Relaxed structures from a DFT study of a Si vacancy near the interface of SiO2 on 4H-SiC(1-100)

They can include metastable forms and reference structures, such as a clean host or a free molecule. Learned potentials proposed many of the starting structures, and made any amorphous part.

A periodic cell (C80H4O69Si111, charge -2), relaxed in r2SCAN:
264
Lattice="12.3112 0 0 0 10.0772 0 -0.1149 0.7693 25.09" pbc="T T T"
C 4.603 7.187 0.138
Si 7.618 5.156 0.181
Si 4.525 5.272 0.176
C 7.755 7.062 0.194
C 1.485 7.179 0.228
H 3.026 10.032 0.175
Si 10.742 5.136 0.348
Si 1.472 5.288 0.315
C 10.736 7.029 0.36
C 6.07 4.569 1.045
Si 6.09 2.685 1.143
Si 3.02 2.775 1.131
C 9.145 4.532 1.119
Si 3.051 7.759 1.125
Si 6.157 7.765 1.053
Si 12.287 2.644 1.165
Si 9.177 2.688 1.229
C 12.293 4.53 1.168
C 3.028 4.67 1.179
Si 9.207 7.749 1.194
Si 12.273 7.753 1.181
C 3.035 9.626 1.196
C 6.16 9.648 1.159
C 9.185 9.644 1.178
C 12.226 9.631 1.192
Si 4.584 0.197 2.031
C 1.519 2.08 2.032
C 4.544 2.095 2.005
Si 1.49 0.187 2.052
Si 7.657 0.181 2.099
Si 10.715 0.177 2.105
C 7.626 2.077 2.067
C 10.734 2.072 2.072
C 6.138 7.108 2.841
Si 6.101 5.209 2.879
Si 9.171 5.202 2.918
C 3.044 7.132 2.898
C 9.197 7.099 2.935
C 12.276 7.094 2.93
Si 3.035 5.244 2.95
Si 12.272 5.193 2.952
Si 1.499 2.699 3.829
Si 4.561 2.702 3.81
Si 7.642 2.695 3.839
Si 10.729 2.693 3.845
C 1.5 4.588 3.836
C 4.574 4.592 3.799
C 7.634 4.583 3.793
C 10.717 4.58 3.808
Si 1.506 7.738 3.82
Si 4.587 7.744 3.779
Si 7.654 7.724 3.812
Si 10.737 7.72 3.838
C 1.486 9.628 3.823
C 4.584 9.634 3.803
C 7.658 9.613 3.845
C 10.724 9.61 3.853
Si 3.034 0.176 4.712
Si 6.115 0.177 4.722
Si 12.263 0.174 4.741
C 3.031 2.074 4.702
C 6.102 2.071 4.694
C 9.188 2.065 4.72
C 12.267 2.072 4.715
Si 9.191 0.167 4.752
C 4.574 7.116 5.545
Si 1.487 5.218 5.623
Si 4.575 5.22 5.59
Si 7.646 5.214 5.592
Si 10.721 5.212 5.603
C 1.504 7.113 5.582
C 7.652 7.105 5.57
C 10.734 7.102 5.591
Si 3.025 2.7 6.488
Si 6.116 2.693 6.479
Si 9.192 2.69 6.512
Si 12.251 2.695 6.507
C 3.034 4.59 6.492
C 6.106 4.578 6.459
C 9.189 4.576 6.471
C 12.251 4.581 6.495
Si 3.042 7.732 6.485
Si 6.109 7.733 6.458
Si 9.194 7.72 6.498
Si 12.273 7.728 6.494
C 3.028 9.625 6.482
C 6.117 9.624 6.481
C 9.196 9.611 6.511
C 12.256 9.621 6.508
C 4.572 2.073 7.333
C 1.478 2.073 7.368
C 7.652 2.055 7.368
C 10.726 2.064 7.415
Si 7.663 10.24 7.404
Si 10.718 10.244 7.442
Si 1.481 10.252 7.395
Si 4.575 10.252 7.367
Si 6.119 5.221 8.244
C 6.111 7.109 8.186
C 9.198 7.097 8.241
C 12.272 7.109 8.235
Si 3.033 5.226 8.292
Si 9.192 5.209 8.274
Si 12.226 5.222 8.298
C 3.044 7.118 8.264
Si 1.46 2.699 9.149
Si 4.577 2.711 9.096
C 7.651 4.548 9.087
Si 4.618 7.723 9.144
C 4.579 9.615 9.124
Si 7.66 2.674 9.159
Si 10.714 2.677 9.231
C 1.465 4.588 9.156
C 4.589 4.6 9.164
C 10.694 4.561 9.212
Si 1.484 7.729 9.162
Si 7.652 7.703 9.159
Si 10.725 7.706 9.205
C 1.472 9.624 9.167
C 7.656 9.605 9.168
C 10.723 9.611 9.221
C 3.032 2.05 9.923
C 6.086 2.071 9.974
Si 3.038 10.225 10.012
Si 6.113 10.26 10.011
C 9.171 1.998 10.113
C -0.033 2.088 10.132
Si 12.253 10.257 10.122
Si 9.172 10.115 10.196
Si 7.627 5.291 10.814
C 7.517 7.059 10.787
Si 1.45 5.26 10.929
C 1.525 7.143 10.945
C 4.638 7.149 10.938
C 10.859 7.097 10.854
Si 4.637 5.264 10.978
Si 10.695 5.334 11.012
Si 3.015 2.714 11.622
Si 6.032 2.729 11.718
C 3.016 4.6 11.742
Si 9.192 2.742 11.845
C 6.168 4.578 11.836
C 9.101 4.62 11.784
Si 3.097 7.706 11.767
Si 12.211 7.748 11.78
Si 6.25 7.799 11.776
C 3.054 9.58 11.791
C 6.13 9.707 11.777
C 12.245 4.647 11.939
C -0.047 9.632 11.924
Si -0.033 2.772 11.951
C 9.143 9.689 12.226
C 4.495 2.102 12.603
Si 4.568 10.28 12.643
C 1.596 2.051 12.666
C 7.563 2.237 12.666
Si 1.554 10.223 12.684
Si 7.536 0.415 12.764
C 10.725 2.114 12.765
Si 10.78 10.318 12.904
O 8.923 8.388 12.984
O 8.648 5.118 13.134
O 3.265 6.938 13.237
O 12.224 7.118 13.315
Si 2.965 5.349 13.442
O 6.494 7.52 13.432
Si 7.112 4.578 13.464
Si 0.064 5.525 13.592
H 10.674 2.53 13.781
O 7.29 2.982 13.901
O 2.109 2.511 13.981
H 4.578 9.821 14.049
Si 3.75 2.788 14.13
O 1.542 5.261 14.201
Si 7.714 8.338 14.156
O 1.759 9.731 14.227
O 3.958 4.415 14.348
O 7.344 9.93 14.295
O 10.936 9.881 14.492
O 11.387 5.113 14.823
O 6.498 5.224 14.782
O 4.22 2.113 15.507
O 2.959 7.79 15.726
O 7.941 7.871 15.713
Si 1.882 9.015 15.652
O 0.382 8.505 16.028
Si 11.338 9.405 15.976
Si 6.182 5.178 16.339
Si 11.432 4.685 16.368
O 11.14 3.088 16.455
O 5.229 6.466 16.622
O 10.137 8.659 16.736
O 2.399 10.129 16.737
O 11.677 0.596 16.91
Si 4.279 2.87 16.927
Si 4.094 7.569 16.867
O 5.569 3.816 16.974
O 7.619 5.174 17.03
O 0.557 4.942 17.116
Si 8.608 8.349 17.142
O 3.054 3.901 17.162
O 10.282 5.443 17.2
O 4.731 9.059 17.181
Si 11.802 2.049 17.5
Si 3.671 10.19 17.742
O 1.031 2.45 17.787
Si 1.617 3.96 17.86
O 7.84 9.622 17.881
O 4.269 1.608 17.96
Si 8.86 5.514 17.953
O 8.636 7.119 18.246
O 3.251 7.157 18.204
O 11.073 2.19 18.933
O 8.851 4.376 19.134
O 3.215 9.643 19.21
O 1.841 4.386 19.404
Si 8.028 10.192 19.424
Si 3.328 8.053 19.549
O 9.599 9.806 19.603
O 7.89 1.78 19.731
O 4.799 7.771 20.15
Si 8.543 3.248 20.285
O 11.687 8.176 20.343
O 7.011 9.304 20.395
Si 11.281 2.185 20.534
O 2.071 7.643 20.453
Si 10.665 9.393 20.738
Si 1.21 4.362 20.885
O 11.527 0.662 21.047
O 0.195 3.109 21.031
Si 6.108 8.075 21.04
O 9.888 2.799 21.08
O 0.389 5.758 21.071
Si 0.606 7.366 21.065
O 6.925 6.679 21.223
O 7.764 4.174 21.416
O 9.661 8.98 21.929
O 2.439 4.146 21.951
Si 7.791 5.644 22.145
O 9.232 6.426 22.321
O 5.501 8.376 22.505
O 0.612 7.917 22.568
Si 9.366 7.889 23.054
O 2.933 8.964 23.102
Si 2.738 4.505 23.501
Si 1.404 8.796 23.648
Si 4.474 8.929 23.606
O 4.09 5.414 23.75
O 7.308 5.466 23.696
O 0.766 10.31 23.685
O 4.954 10.498 23.738
O 7.636 0.892 23.859
O 10.486 0.863 23.888
O 1.45 5.421 23.899
O 7.988 8.231 23.886
H 10.684 5.492 24.025
O 10.643 8.117 24.029
Si 11.974 1.033 24.572
Si 6.163 1.112 24.564
Si 9.061 1.196 24.607
O 2.849 3.254 24.567
O 5.952 2.722 24.746
O -0.104 2.653 24.765
O 9.071 2.819 24.812

A periodic cell (C80H4O69Si111, charge -1, net moment 1 μB), relaxed in r2SCAN:
264
Lattice="12.3112 0 0 0 10.0772 0 -0.1149 0.7693 25.09" pbc="T T T"
Si 7.625 5.164 0.186
Si 4.528 5.273 0.174
C 7.762 7.069 0.2
C 1.481 7.175 0.237
C 4.602 7.186 0.152
H 3.026 10.026 0.171
Si 1.473 5.284 0.31
Si 10.746 5.136 0.351
C 10.741 7.028 0.376
C 6.075 4.569 1.044
Si 6.095 2.684 1.135
Si 3.023 2.773 1.117
C 9.15 4.533 1.125
Si 3.049 7.755 1.125
Si 6.162 7.766 1.05
Si 12.289 2.642 1.164
Si 9.182 2.689 1.228
C 12.295 4.528 1.172
C 3.03 4.667 1.174
Si 9.213 7.752 1.2
Si 12.274 7.751 1.194
C 3.037 9.623 1.193
C 6.165 9.648 1.156
C 9.19 9.646 1.18
C 12.228 9.63 1.198
Si 1.495 0.186 2.046
Si 4.588 0.195 2.019
C 1.525 2.078 2.026
C 4.548 2.092 1.994
Si 7.662 0.181 2.093
Si 10.717 0.177 2.107
C 7.63 2.077 2.064
C 10.737 2.073 2.076
C 6.147 7.106 2.84
Si 3.036 5.239 2.939
Si 6.107 5.206 2.87
Si 9.177 5.202 2.917
C 3.043 7.128 2.898
C 9.206 7.098 2.941
C 12.273 7.092 2.948
Si 12.273 5.191 2.953
Si 1.507 2.695 3.818
Si 4.565 2.696 3.793
Si 7.647 2.693 3.83
Si 10.733 2.693 3.844
C 1.504 4.583 3.832
C 4.577 4.585 3.786
C 7.639 4.58 3.792
C 10.718 4.581 3.82
Si 1.506 7.736 3.817
Si 4.591 7.74 3.761
Si 7.665 7.723 3.804
C 1.494 9.625 3.82
C 4.59 9.629 3.795
C 7.665 9.612 3.843
Si 10.733 7.72 3.856
C 10.727 9.61 3.862
Si 3.045 0.17 4.702
Si 6.12 0.174 4.706
Si 12.274 0.175 4.733
C 3.039 2.066 4.694
C 6.106 2.064 4.681
C 9.19 2.067 4.724
C 12.276 2.072 4.71
Si 9.194 0.166 4.753
C 4.578 7.107 5.526
Si 1.49 5.213 5.612
Si 4.574 5.209 5.564
Si 7.65 5.21 5.581
Si 10.72 5.213 5.613
C 1.501 7.107 5.58
C 7.664 7.101 5.566
C 10.72 7.104 5.631
C 6.104 4.562 6.432
Si 6.117 7.728 6.409
Si 3.035 2.686 6.473
Si 6.115 2.677 6.457
Si 9.196 2.693 6.508
Si 12.265 2.697 6.493
C 3.041 4.576 6.476
C 9.183 4.585 6.493
C 12.257 4.584 6.496
Si 3.044 7.723 6.456
Si 9.173 7.723 6.537
Si 12.277 7.731 6.499
C 3.045 9.613 6.478
C 6.128 9.614 6.471
C 9.199 9.613 6.523
C 12.273 9.622 6.5
C 4.583 2.045 7.322
C 1.49 2.066 7.357
C 7.648 2.055 7.364
C 10.739 2.078 7.399
Si 1.502 10.247 7.385
Si 4.593 10.233 7.364
Si 7.66 10.238 7.4
Si 10.741 10.257 7.419
C 6.102 7.087 8.12
Si 6.094 5.195 8.193
C 3.043 7.095 8.226
Si 3.034 5.199 8.267
Si 9.178 5.215 8.297
Si 12.236 5.231 8.29
C 9.138 7.107 8.347
C 12.27 7.119 8.251
Si 1.478 2.688 9.134
Si 4.589 2.661 9.082
Si 7.643 2.685 9.141
C 4.591 4.538 9.126
C 1.475 4.579 9.142
C 7.606 4.567 9.087
Si 1.514 7.724 9.149
Si 4.619 7.692 9.051
C 4.617 9.581 9.138
Si 10.736 2.716 9.198
C 10.703 4.595 9.213
Si 7.516 7.733 9.167
Si 10.728 7.742 9.223
C 1.506 9.616 9.161
C 7.666 9.607 9.188
C 10.748 9.643 9.191
C 3.047 2.018 9.913
C 6.099 2.038 9.994
C 9.179 2.09 10.039
Si 3.076 10.197 10.015
C -0.021 2.098 10.112
Si 6.145 10.227 10.075
Si -0.024 10.267 10.096
Si 9.217 10.253 10.102
Si 7.475 5.215 10.827
C 4.925 6.99 10.756
C 6.724 7 10.812
Si 4.642 5.142 10.934
Si 1.487 5.247 10.912
C 1.661 7.128 10.925
C 10.895 7.136 10.887
Si 10.707 5.356 11.014
Si 3.043 2.676 11.61
C 3.032 4.56 11.721
Si 3.316 7.674 11.742
Si 6.056 2.645 11.758
Si 9.204 2.767 11.807
C 9.052 4.7 11.751
Si -0.004 7.764 11.782
C 3.151 9.539 11.8
Si 0 2.775 11.931
C 6.136 4.485 11.887
C -0.045 4.662 11.931
C 0.018 9.637 11.889
C 6.231 9.724 11.888
C 9.241 9.945 11.927
Si 6.711 7.969 12.331
C 1.626 2.029 12.649
C 4.508 2.065 12.605
C 10.752 2.145 12.737
C 7.621 2.213 12.7
Si 1.609 10.195 12.675
Si 4.627 10.267 12.706
Si 10.808 10.313 12.814
Si 7.701 10.456 12.823
O 8.644 5.075 13.129
O 3.414 6.881 13.183
O 8.175 7.869 13.204
O 0.001 7.133 13.308
Si 3.031 5.317 13.419
Si 7.129 4.52 13.519
Si 0.119 5.537 13.595
H 10.707 2.546 13.76
O 5.946 7.828 13.847
O 7.322 2.939 13.943
O 2.127 2.506 13.959
Si 3.769 2.758 14.125
H 4.562 9.894 14.127
O 1.607 5.27 14.176
O 1.737 9.718 14.223
O 4.02 4.381 14.32
O 10.838 9.827 14.393
O 7.533 9.998 14.412
Si 7.35 8.372 14.555
O 11.428 5.145 14.814
O 6.615 5.245 14.84
O 4.218 2.082 15.501
O 2.825 7.757 15.735
Si 1.785 9.012 15.662
Si 11.219 9.437 15.916
O 0.264 8.539 16.001
O 7.628 7.926 16.066
Si 11.384 4.737 16.371
Si 6.145 5.203 16.377
O 11.057 3.151 16.473
O 5.101 6.431 16.538
O 9.989 8.722 16.672
O 2.31 10.118 16.748
O 11.557 0.66 16.801
Si 4.006 7.557 16.838
Si 4.247 2.868 16.911
O 5.547 3.805 16.942
O 3.012 3.899 17.097
O 0.504 4.975 17.138
O 10.186 5.51 17.125
O 4.652 9.056 17.102
O 7.488 5.307 17.229
Si 8.549 8.415 17.333
Si 11.739 2.077 17.47
O 0.979 2.465 17.717
Si 3.616 10.188 17.716
Si 1.584 3.967 17.827
O 4.212 1.608 17.941
Si 8.841 5.572 18.021
O 7.794 9.695 18.033
O 3.245 7.158 18.223
O 8.709 7.173 18.402
O 11.07 2.167 18.935
O 8.912 4.396 19.16
O 3.21 9.646 19.196
O 1.86 4.368 19.368
Si 3.352 8.067 19.559
Si 8.037 10.254 19.561
O 9.615 9.847 19.656
O 7.902 1.83 19.826
O 4.842 7.823 20.135
Si 8.589 3.288 20.331
O 11.722 8.199 20.338
Si 11.313 2.194 20.534
O 2.114 7.659 20.491
O 7.037 9.357 20.531
Si 10.706 9.411 20.762
Si 1.241 4.371 20.857
O 0.235 3.115 21.006
O 0.418 5.767 21.033
O 11.57 0.679 21.066
O 9.941 2.831 21.105
Si 0.633 7.375 21.063
Si 6.122 8.094 21.08
O 6.946 6.7 21.234
O 7.799 4.206 21.442
O 2.463 4.167 21.933
O 9.709 8.993 21.954
Si 7.81 5.673 22.161
O 9.255 6.444 22.34
O 5.483 8.33 22.539
O 0.611 7.904 22.575
Si 9.392 7.904 23.071
O 2.927 8.965 23.12
Si 2.746 4.511 23.488
Si 4.465 8.924 23.621
O 4.096 5.419 23.749
O 7.316 5.483 23.705
Si 1.397 8.79 23.654
O 0.763 10.305 23.691
O 4.96 10.49 23.735
O 7.643 0.892 23.857
O 10.488 0.864 23.891
O 1.453 5.419 23.895
O 8.009 8.243 23.898
H 10.688 5.494 24.028
O 10.666 8.126 24.051
Si 11.974 1.031 24.573
Si 6.167 1.111 24.556
Si 9.065 1.198 24.606
O 2.855 3.256 24.555
O 5.958 2.721 24.74
O -0.103 2.651 24.768
O 9.075 2.821 24.813

A periodic cell (C80H4O69Si111, charge -1, net moment 1 μB), relaxed in r2SCAN:
264
Lattice="12.3112 0 0 0 10.0772 0 -0.1149 0.7693 25.09" pbc="T T T"
C 4.605 7.187 0.14
Si 7.619 5.156 0.178
Si 4.527 5.272 0.174
C 7.756 7.062 0.195
C 1.488 7.179 0.231
H 3.03 10.031 0.177
Si 10.744 5.135 0.345
Si 1.475 5.287 0.313
C 10.738 7.028 0.36
C 6.071 4.569 1.047
Si 6.091 2.685 1.142
Si 3.022 2.775 1.13
C 9.147 4.532 1.12
Si 3.054 7.758 1.124
Si 6.158 7.765 1.051
Si 12.289 2.644 1.162
Si 9.179 2.688 1.227
C 12.295 4.53 1.169
C 3.03 4.67 1.181
Si 9.209 7.749 1.192
Si 12.276 7.753 1.178
C 3.038 9.626 1.199
C 6.162 9.648 1.16
C 9.187 9.644 1.178
C 12.228 9.632 1.192
Si 1.492 0.187 2.049
Si 4.587 0.197 2.029
C 1.521 2.08 2.033
C 4.546 2.095 2.007
Si 7.659 0.181 2.095
Si 10.717 0.177 2.101
C 7.628 2.077 2.068
C 10.736 2.072 2.072
C 6.139 7.109 2.844
Si 3.037 5.243 2.948
Si 6.103 5.209 2.875
Si 9.172 5.202 2.913
Si 12.274 5.193 2.948
C 3.047 7.132 2.904
C 9.2 7.099 2.937
C 12.279 7.094 2.932
Si 1.502 2.699 3.825
Si 4.563 2.702 3.807
Si 7.644 2.695 3.835
Si 10.732 2.693 3.841
C 1.502 4.588 3.838
C 4.577 4.592 3.802
C 7.636 4.583 3.794
C 10.718 4.58 3.809
Si 1.508 7.739 3.818
Si 4.592 7.744 3.779
Si 7.655 7.725 3.807
Si 10.74 7.721 3.832
C 1.489 9.628 3.824
C 4.586 9.634 3.807
C 7.66 9.614 3.847
C 10.726 9.611 3.854
Si 3.036 0.177 4.708
Si 6.117 0.177 4.718
Si 9.194 0.169 4.746
Si 12.265 0.175 4.736
C 3.033 2.074 4.704
C 6.105 2.071 4.696
C 9.19 2.066 4.721
C 12.269 2.072 4.717
Si 1.489 5.218 5.619
Si 4.575 5.218 5.586
Si 7.648 5.213 5.585
Si 10.724 5.212 5.596
C 1.506 7.113 5.588
C 4.58 7.115 5.557
C 7.654 7.106 5.573
C 10.737 7.103 5.592
Si 3.026 2.699 6.484
Si 6.116 2.692 6.474
Si 9.196 2.69 6.506
Si 12.254 2.695 6.502
C 3.036 4.59 6.494
C 6.108 4.578 6.459
C 9.19 4.577 6.472
C 12.252 4.582 6.495
Si 3.044 7.734 6.484
Si 6.116 7.733 6.458
Si 9.197 7.723 6.483
Si 12.274 7.73 6.49
C 3.03 9.625 6.485
C 6.121 9.623 6.487
C 9.199 9.613 6.511
C 12.258 9.621 6.509
C 4.573 2.073 7.335
C 1.479 2.073 7.369
C 7.654 2.057 7.37
C 10.727 2.067 7.416
Si 7.667 10.245 7.397
Si 10.722 10.248 7.435
Si 1.483 10.254 7.391
Si 4.576 10.253 7.364
Si 6.113 5.211 8.234
C 6.119 7.104 8.206
C 9.201 7.099 8.237
C 12.272 7.109 8.241
Si 3.031 5.224 8.287
Si 9.196 5.206 8.263
Si 12.231 5.218 8.29
C 3.046 7.117 8.269
Si 1.462 2.698 9.146
Si 4.574 2.708 9.093
C 7.649 4.549 9.085
Si 4.615 7.73 9.141
Si 7.666 7.726 9.117
C 4.58 9.616 9.126
Si 7.659 2.668 9.155
Si 10.719 2.679 9.226
C 1.466 4.588 9.155
C 4.588 4.598 9.165
C 10.694 4.565 9.211
Si 1.485 7.733 9.16
Si 10.726 7.717 9.185
C 1.474 9.626 9.168
C 7.662 9.61 9.174
C 10.725 9.616 9.219
C 3.033 2.05 9.926
C 6.087 2.071 9.977
Si 3.037 10.227 10.012
Si 6.11 10.263 10.012
C 9.174 2.009 10.115
C -0.033 2.09 10.133
Si 12.257 10.26 10.12
Si 9.182 10.137 10.191
Si 7.628 5.233 10.814
C 7.504 7.05 10.786
Si 1.45 5.255 10.927
C 1.512 7.141 10.945
C 4.66 7.144 10.935
C 10.822 7.102 10.854
Si 4.628 5.253 10.974
Si 10.693 5.318 11.006
Si 3.013 2.714 11.624
Si 6.028 2.724 11.721
C 3.014 4.603 11.742
C 6.167 4.579 11.834
C 9.101 4.624 11.796
Si 3.096 7.709 11.77
Si 6.226 7.829 11.82
Si 12.199 7.759 11.793
C 3.054 9.58 11.792
C 6.128 9.714 11.784
Si 9.194 2.736 11.852
C 12.24 4.651 11.934
C -0.052 9.634 11.926
Si -0.034 2.77 11.951
C 9.138 9.698 12.208
C 4.492 2.106 12.608
C 1.595 2.054 12.669
C 7.563 2.241 12.669
Si 1.552 10.223 12.692
Si 4.56 10.288 12.653
Si 7.539 0.421 12.769
C 10.723 2.114 12.771
O 8.879 8.38 12.93
Si 10.776 10.316 12.911
O 8.638 5.136 13.13
O 3.276 6.941 13.231
O 12.192 7.116 13.315
Si 2.964 5.353 13.445
O 6.496 7.519 13.446
Si 7.107 4.58 13.479
Si 0.053 5.525 13.599
H 10.677 2.529 13.788
O 7.294 2.986 13.902
O 2.105 2.517 13.98
Si 3.746 2.792 14.141
H 4.58 9.823 14.056
O 1.538 5.277 14.191
Si 7.721 8.345 14.169
O 1.761 9.731 14.229
O 3.957 4.42 14.344
O 7.357 9.935 14.298
O 10.912 9.857 14.486
O 11.38 5.101 14.82
O 6.488 5.228 14.786
O 4.222 2.117 15.511
O 2.962 7.792 15.722
O 7.958 7.872 15.712
Si 1.882 9.015 15.661
O 0.38 8.5 16.016
Si 11.336 9.399 15.979
Si 11.427 4.683 16.374
Si 6.178 5.182 16.352
O 11.132 3.088 16.457
O 5.229 6.473 16.621
O 10.142 8.654 16.745
O 2.395 10.13 16.741
O 11.682 0.602 16.886
Si 4.274 2.873 16.937
Si 4.091 7.573 16.875
O 5.566 3.817 16.976
O 7.621 5.178 17.025
O 0.556 4.944 17.107
O 3.05 3.905 17.154
O 10.277 5.449 17.195
Si 8.613 8.349 17.157
O 4.727 9.064 17.181
Si 11.801 2.048 17.499
O 1.03 2.452 17.776
Si 3.666 10.191 17.753
Si 1.614 3.963 17.86
O 7.84 9.621 17.881
O 4.262 1.61 17.964
Si 8.859 5.51 17.958
O 3.245 7.16 18.205
O 8.632 7.115 18.251
O 11.075 2.176 18.931
O 8.85 4.369 19.131
O 3.21 9.64 19.216
O 1.838 4.386 19.401
Si 8.028 10.19 19.429
Si 3.324 8.05 19.557
O 9.599 9.799 19.602
O 7.89 1.776 19.732
O 4.798 7.768 20.15
Si 8.544 3.243 20.288
O 11.683 8.169 20.346
O 7.01 9.3 20.393
Si 11.284 2.178 20.535
O 2.067 7.637 20.458
Si 10.664 9.388 20.74
Si 1.209 4.358 20.886
O 11.527 0.656 21.05
O 0.198 3.102 21.027
Si 6.108 8.072 21.04
O 9.891 2.796 21.077
O 0.386 5.752 21.074
Si 0.602 7.36 21.069
O 6.925 6.675 21.223
O 7.767 4.172 21.416
O 9.657 8.981 21.931
O 2.44 4.142 21.95
Si 7.791 5.641 22.144
O 9.231 6.425 22.327
O 5.503 8.374 22.505
O 0.61 7.912 22.573
Si 9.364 7.889 23.055
O 2.935 8.96 23.102
Si 2.74 4.502 23.498
Si 1.406 8.794 23.646
Si 4.475 8.928 23.603
O 7.306 5.464 23.697
O 0.769 10.309 23.687
O 4.953 10.497 23.74
O 4.092 5.411 23.751
O 7.637 0.891 23.859
O 10.488 0.863 23.889
O 1.453 5.418 23.901
O 7.988 8.233 23.89
H 10.686 5.488 24.024
O 10.642 8.118 24.031
Si 11.977 1.033 24.569
Si 6.163 1.112 24.56
Si 9.063 1.196 24.603
O 2.852 3.253 24.569
O 5.953 2.722 24.748
O -0.101 2.653 24.767
O 9.072 2.819 24.812
